First-principles data

Task: estimate the GGA-PBEsol result for the (11-20) face of MgPb [R-3m] (slab thickness = 3.6 Å).
Answer: N(E) within ~0.2 eV of EF 0.626 states/eV per atom

Task: estimate the GGA-PBE result for the (100) surface of Bi2OSe2 [P4/nmm] (8.1 Å film).
Answer: computed electronic band gap 0.80 eV